First-principles data

amorphous In-Ga-Zn oxide (In:Ga:Zn = 10:1:1), In atom (with a share of the trapped electrons; neighbours O at 2.09, 2.16, 2.33 and 2.50 Å; nearest metal In at 2.88 Å; 5.89 Å from the defect) at interstitial H (charge -1; as a hydroxyl; nearest metals In at 2.4 Å, In at 2.7 Å, In at 2.8 Å, Ga at 2.9 Å and In at 3.4 Å) by r2SCAN (remark: such values missed their lab check, which had only other elements; a learned potential made the glass; the structure isn't a minimum in HSE06; it may ionize in a larger cell; metals trap two of the electrons, and in HSE06 such forms are almost never as stable as charge +1; includes a lasting rearrangement of the glass; the sign means little, as η is near 1) => ¹¹⁵In quadrupolar coupling constant C_Q 323 MHz, asymmetry parameter of the nuclear quadrupole interaction 0.90
amorphous In-Ga oxide (In:Ga = 2:1), In atom (bonded to 6 O; to 5 O without the defect; 3.85 Å from the defect) at interstitial H (charge -1; as H on metal; nearest metals Ga at 1.6 Å, In at 2.5 Å, In at 2.8 Å, In at 3.0 Å and Ga at 3.2 Å) by HSE06 on r2SCAN geometries (remark: such values missed their lab check, which had only other elements; a learned potential made the glass; usually not the lowest form at this charge) => ¹¹⁵In quadrupolar coupling constant C_Q 174 MHz
amorphous InGaZnO_x (In/Ga/Zn molar ratio 3/1/1), In atom (bonded to 6 O; 3.68 Å from the defect) at an O vacancy (charge 0; the missing O was bonded to 2 In and 2 Zn; nearest metals Zn at 1.4 Å, Zn at 1.5 Å, In at 2.4 Å, In at 2.6 Å and Zn at 3.6 Å) by LAK on r2SCAN geometries (remark: such values missed their lab check, which had only other elements; a learned potential made the glass) => ¹¹⁵In quadrupolar coupling constant C_Q 169 MHz
amorphous In-Zn oxide (In:Zn = 2:1), In atom (bonded to 5 O; 3.71 Å from the defect) at an O vacancy holding one H (charge +1; as H on metal; the missing O was bonded to 4 In; nearest metals In at 1.9 Å, In at 2.1 Å, In at 2.4 Å, In at 2.6 Å and In at 3.3 Å) by r2SCAN (remark: such values missed their lab check, which had only other elements; a learned potential made the glass) => ¹¹⁵In quadrupolar coupling constant C_Q -177 MHz, asymmetry parameter of the nuclear quadrupole interaction 0.41
amorphous InGaZnO_x (In/Ga/Zn molar ratio 3/2/1), In atom (bonded to 6 O at 2.11 to 2.36 Å), melt-quench model no. 5, without defects by r2SCAN with semicore states (remark: such values missed their lab check, which had only other elements; a learned potential made the glass) => ¹¹⁵In quadrupolar coupling constant C_Q 145 MHz
amorphous ternary oxide containing indium and zinc in a mole ratio of 5 to 1, In atom (with a share of the trapped electrons; neighbours O at 2.09, 2.14, 2.16 and 2.33 Å; nearest metal In at 2.95 Å; 2.38 Å from the defect) at an O vacancy holding one H (charge -1; as H on metal; the missing O was bonded to 3 In; nearest metals In at 1.8 Å, In at 2.1 Å, In at 2.4 Å, In at 3.4 Å and In at 3.6 Å) by LAK on r2SCAN geometries (remark: such values missed their lab check, which had only other elements; a learned potential made the glass; it may ionize in a larger cell; metals trap two of the electrons, and in HSE06 such forms are almost never as stable as charge +1; the sign means little, as η is near 1) => ¹¹⁵In quadrupolar coupling constant C_Q 150 MHz, asymmetry parameter of the nuclear quadrupole interaction 0.98
amorphous ternary oxide containing indium and zinc in a mole ratio of 1 to 5, In atom (bonded to 4 O; 3.23 Å from the defect) at an O vacancy (charge +2; the missing O was bonded to 4 Zn; nearest metals Zn at 2.1 Å, Zn at 2.4 Å, Zn at 2.5 Å, Zn at 3.1 Å and Zn at 3.2 Å) by LAK on r2SCAN geometries (remark: such values missed their lab check, which had only other elements; a learned potential made the glass; includes a lasting rearrangement of the glass; the sign means little, as η is near 1) => ¹¹⁵In quadrupolar coupling constant C_Q -166 MHz
amorphous ternary oxide containing indium and zinc in a mole ratio of 1 to 2, In atom (bonded to 6 O; to 5 O without the defect; 3.68 Å from the defect) at an O vacancy with one H 3.9 Å away (charge -1; as H on metal; the missing O was bonded to 1 In and 3 Zn; the metals nearest to the vacant site are In at 1.7 Å, Zn at 1.8 Å, In at 2.4 Å, In at 2.5 Å and Zn at 3.2 Å) by LAK on r2SCAN geometries (remark: such values missed their lab check, which had only other elements; a learned potential made the glass; it may ionize in a larger cell; metals trap two of the electrons, and in HSE06 such forms are almost never as stable as charge +1; includes a lasting rearrangement of the glass) => ¹¹⁵In quadrupolar coupling constant C_Q -220 MHz
amorphous InGaZnO_x (In/Ga/Zn molar ratio 2/3/1), In atom (with a share of the trapped electrons; neighbours O at 2.11, 2.14, 2.16 and 2.24 Å; nearest metal In at 2.75 Å; 4.32 Å from the defect) at interstitial H (charge -1; as a hydroxyl; nearest metals Ga at 2.5 Å, In at 2.7 Å, Ga at 2.9 Å, In at 2.9 Å and Ga at 3.1 Å) by r2SCAN (remark: such values missed their lab check, which had only other elements; a learned potential made the glass; metals trap two of the electrons, and in HSE06 such forms are almost never as stable as charge +1) => ¹¹⁵In quadrupolar coupling constant C_Q -123 MHz, asymmetry parameter of the nuclear quadrupole interaction 0.81
amorphous ternary oxide containing indium and zinc in a mole ratio of 1 to 1, In atom (bonded to 6 O; 4.00 Å from the defect) at an O vacancy holding one H (charge -1; as H on metal; the missing O was bonded to 1 In and 2 Zn; nearest metals Zn at 1.7 Å, Zn at 1.9 Å, In at 2.1 Å, Zn at 3.3 Å and Zn at 3.5 Å) by HSE06 on r2SCAN geometries (remark: such values missed their lab check, which had only other elements; a learned potential made the glass; it may ionize in a larger cell; metals trap two of the electrons, and in HSE06 such forms are almost never as stable as charge +1; the sign means little, as η is near 1) => ¹¹⁵In quadrupolar coupling constant C_Q -166 MHz
amorphous InGaZnO$_{4}$ quenched at 3 K/ps, In atom (bonded to 5 O and 1 H; to 6 O without the defect; 2.17 Å from the defect) at an O vacancy holding one H (charge +1; as H on metal; the missing O was bonded to 1 In, 1 Ga and 1 Zn; nearest metals Ga at 1.9 Å, Zn at 1.9 Å, In at 2.2 Å, Ga at 3.5 Å and Ga at 3.5 Å) by r2SCAN (remark: such values missed their lab check, which had only other elements; a learned potential made the glass) => ¹¹⁵In quadrupolar coupling constant C_Q 168 MHz, asymmetry parameter of the nuclear quadrupole interaction 0.48
amorphous ternary oxide containing indium and gallium in a mole ratio of 3 to 1, In atom (bonded to 6 O at 2.13 to 2.27 Å), melt-quench model no. 8, without defects by r2SCAN with semicore states (remark: such values missed their lab check, which had only other elements; a learned potential made the glass) => ¹¹⁵In quadrupolar coupling constant C_Q -172 MHz
amorphous InGaZnO_x (In/Ga/Zn molar ratio 5/1/3), In atom (bonded to 5 O; to 6 O without the defect; 2.17 Å from the defect) at an O vacancy (charge 0; the missing O was bonded to 3 In and 1 Zn; nearest metals Zn at 1.7 Å, In at 2.0 Å, In at 2.2 Å, In at 2.8 Å and Zn at 3.0 Å) by r2SCAN (remark: such values missed their lab check, which had only other elements; a learned potential made the glass; it may ionize in a larger cell) => ¹¹⁵In quadrupolar coupling constant C_Q 139 MHz, asymmetry parameter of the nuclear quadrupole interaction 0.55
amorphous InGaZnO_x (In/Ga/Zn molar ratio 2/1/2), In atom (bonded to 5 O and 1 H; to 5 O without the defect; 2.15 Å from the defect) at an O vacancy with one H 3.5 Å away (charge -1; as H on metal; the missing O was bonded to 1 In, 1 Ga and 1 Zn; the metals nearest to the vacant site are Zn at 1.7 Å, In at 1.9 Å, In at 2.4 Å, Zn at 3.3 Å and In at 3.4 Å) by HSE06 on r2SCAN geometries (remark: such values missed their lab check, which had only other elements; a learned potential made the glass; it may ionize in a larger cell; metals trap two of the electrons, and in HSE06 such forms are almost never as stable as charge +1) => ¹¹⁵In quadrupolar coupling constant C_Q -243 MHz
amorphous ternary oxide containing indium and gallium in a mole ratio of 1 to 1, In atom (bonded to 5 O; 3.93 Å from the defect) at an O vacancy with one H 4.3 Å away (charge -1; as H on metal; the missing O was bonded to 1 In and 2 Ga; the metals nearest to the vacant site are Ga at 1.6 Å, Ga at 1.7 Å, In at 1.8 Å, Ga at 2.7 Å and Ga at 4.2 Å) by LAK on r2SCAN geometries (remark: such values missed their lab check, which had only other elements; a learned potential made the glass; metals trap two of the electrons, and in HSE06 such forms are almost never as stable as charge +1; the sign means little, as η is near 1) => ¹¹⁵In quadrupolar coupling constant C_Q 188 MHz
amorphous InGaZnO_x (In/Ga/Zn molar ratio 4/1/1), In atom (bonded to 5 O; 3.56 Å from the defect) at an O vacancy (charge +2; the missing O was bonded to 4 In; nearest metals In at 2.2 Å, In at 2.4 Å, In at 2.5 Å, In at 2.7 Å and In at 3.6 Å) by LAK on r2SCAN geometries (remark: such values missed their lab check, which had only other elements; a learned potential made the glass) => ¹¹⁵In quadrupolar coupling constant C_Q 144 MHz